Computed values

formula & symmetry & functional & theoretical E$_{g}$^dir [eV] \\
\hline
ruthenium osmium arsenide RuOsAs$_{4}$ & P2/m, No. 10 & HSE & 1.59 \\
cesium lead bromide Cs$_{3}$PbBr$_{5}$ & C2/c, No. 15 & HSE & 4.29 \\
FePO4 & C2 & HSE & 4.28 \\
RbBiF6 & Fm-3m & HSE & 5.72 \\